O in an interstitial position (O$_\text{i}$) in tetraboron carbide (B$_4$C) (Cm, no. 8) was studied in r²SCAN, where its Bader charge on O for defect charge state q = 0 equals -1.69 e.